## zinc nickel oxide ZnNi₃O₄ (R3̄m), -1% (0001) biaxial strain
DFT (PBEsol) results
lattice strain Δd/d0 of the (0001) planes: 1.209 %

## Cd₃SSeTe (P3m1), +3% (0001) biaxial strain
DFT (r2SCAN) results
lattice strain Δd/d0 of the (0001) planes: -2.476 %